DFT results

compound & space group & system & functional & net spin on all the Fe atoms [electrons] & net spin on all the Ga atoms [electrons] & net spin on all the O atoms [electrons] & net spin on all the Zr atoms [electrons] \\
\hline
β-Ga2O3 & C2/m & Fe on Ga's site next to Zr on Ga's site, charge +1, spin 5/2, on the Ga site with 6 O at a mean 2.00 Å and the Ga site with 6 O at a mean 2.00 Å, about C1 symmetry & DD-PBE0 on HSE06 geometries & 4.32 & 0.03 & 0.65 & 0.00 \\